DFT results

Rh4CrTi5(110) surface [P4/mmm, No. 123], 8.4 Å slab / r²SCAN (remark: doubtful) / net moment 0.21 μB/atom
CuNiCo5(11-20) surface [R3m, No. 160], 6.1 Å slab / PBEsol / net moment 1.33 μB/atom